hexagonal GaN, Zn_Ga–Al_Ga, charge -1, atom: N with 1 Al at 1.85 Å, 2 Ga at 1.91 to 1.92 Å and 1 Zn at 2.03 Å, 1.9 Å from the defect by r²SCAN -> ground-state q_Bader(N) -1.81 e, defect-induced change in the Bader charge on nitrogen -0.20 e
amorphous In-Zn oxide (In:Zn = 1:3), O atom (bonded to 4 Zn; 3.59 Å from the defect) at an O vacancy (charge 0; the missing O was bonded to 2 In and 2 Zn; nearest metals In at 1.5 Å, In at 2.0 Å, Zn at 2.5 Å, Zn at 2.9 Å and Zn at 3.0 Å) by r²SCAN (remark: not checked against measurements; a learned potential made the glass; includes a lasting rearrangement of the glass; with the core hole its sign may differ) -> initial-state ΔBE(O 1s) vs. the O mean in the defect-free film -0.01 eV, initial-state O 1s core-level binding energy shift relative to the same atom in the defect-free structure 0.00 eV
2H-AlN, V_Al–Si_Al, charge -2, C1 symmetry, local vibrational mode: the only one, mainly a stretch of N-Si by r²SCAN -> modal KE fraction (N neighbour, 1.68 Å from defect Si) 0.68, fraction of the mode's kinetic energy localized on the defect's Si atom 0.21, inclination to the c axis of the motion of the silicon atom in the defect 68 °
reaction intermediate along the gas-phase insertion pathway from YCl3 and SiF2 to Y(SiClF2)Cl2, singlet, with both the old and the new bonds, off the path by PW6B95-D3(BJ)//ωB97X-D3(BJ) (remark: not checked against measurements) -> ΔH_298 with respect to the isolated reactants -118.5 kJ mol⁻¹
bare W(110), ordered monolayer of the carboxylic acid C9H18O2 (R-COOH → RCOO* + ½ H2, R = octyl), 4.72 molecules per nm², 1 per cell by rev-vdW-DF2 (remark: this kind of calculation missed its lab check; a carboxylate has bent over, and binds through its carbon too) -> monolayer thickness (top atom of the uncoated surface to top atom of the molecules, excluding H) 10.1 Å
InGaZnO4 in a low-density amorphous state at 4.75 g/cm³, Ga atom (bonded to 4 O; 3.93 Å from the defect) at an O vacancy (charge 0; the missing O was bonded to 2 In and 1 Ga; nearest metals Ga at 1.4 Å, In at 2.0 Å, In at 2.0 Å, Ga at 3.1 Å and Zn at 3.1 Å) by LAK on r2SCAN geometries (remark: such values missed their lab check; a learned potential made the glass) -> ⁷¹Ga quadrupole coupling constant (C_Q) 12.8 MHz
gaseous AlCl(OMe), name: chloro(methoxo)aluminium by G0W0@ωB97X-D3(BJ)//ωB97X-D3(BJ) (remark: not checked against measurements) -> ionization energy of occupied level 7, counted from the highest, degenerate levels grouped 15.5 eV, ionization energy of occupied level 8, counted from the highest, degenerate levels grouped 15.7 eV, ionization energy of occupied level 9, counted from the highest, degenerate levels grouped 16.5 eV, ionization energy of occupied level 10, counted from the highest, degenerate levels grouped 22.5 eV, ionization energy of occupied level 11, counted from the highest, degenerate levels grouped 24.8 eV, ionization energy of occupied level 12, counted from the highest, degenerate levels grouped 30.8 eV
Ruddlesden-Popper Sr4Ti3O10 with 2 La for Sr and 2 Na for Sr in 2 formula units, lowest arrangement found, stress-free, space group Pc, the ideal Ruddlesden-Popper cell's axes a ≤ b by LDA (remark: not checked against measurements; the Ruddlesden-Popper cell can't hold tilts that may lower it; its symmetry isn't settled) -> lattice constant a 3.816 Å, unit-cell dimension b 3.816 Å, lattice parameter c 27.870 Å, unit-cell volume per formula unit (V/Z) 202.90 Å3, average M–X–M angle between connected octahedra 165.1 °, maximum deviation of the cell angles from 90° 0.2 °
the gas-phase dissociative ionization e⁻ + Nb(O)Et3 → NbEt3⁺ + O + 2 e⁻ by r2SCAN-D4//ωB97X-D3(BJ) (remark: not checked against measurements) -> thermochemical threshold at 0 K 13.29 eV
amorphous Ga-Zn-O with Ga:Zn = 1:2, O atom (bonded to 1 Ga and 3 Zn; 3.60 Å from the defect) at interstitial H (charge -1; as H on metal; nearest metals Zn at 1.6 Å, Zn at 1.6 Å, Ga at 3.0 Å, Zn at 3.5 Å and Zn at 3.6 Å) by HSE06 on r2SCAN geometries (remark: such values missed their lab check; a learned potential made the glass; usually not the lowest form at this charge; includes a lasting rearrangement of the glass) -> ¹⁷O QCC (C_Q) -2.80 MHz
SiH3N(CH3)2* dissociation into N(CH3)2* and SiH3* on the Si/Ti-terminated Ti5Si3(0001) surface by r2SCAN+rVV10//rev-vdW-DF2 (remark: the same calculation in rev-vdW-DF2 missed its lab check; run without spin, with rev-vdW-DF2's change with spin added; the program warned about an electronic state; it probably has a faster way to split) -> activation energy (E_a) relative to the adsorbed reactant state 0.73 eV, E_TS relative to the gas-phase reactant -2.51 eV
amorphous In-Ga oxide (In:Ga = 1:2), In atom (bonded to 5 O; 3.17 Å from the defect) at an O vacancy (charge 0; the missing O was bonded to 1 In and 2 Ga; nearest metals Ga at 1.5 Å, In at 1.9 Å, Ga at 2.4 Å, In at 3.2 Å and Ga at 3.6 Å) by r²SCAN (remark: such values missed their lab check, which had only other elements; a learned potential made the glass) -> ¹¹⁵In quadrupole coupling C_Q (eQV_zz/h) -269 MHz, quadrupole asymmetry parameter η 0.47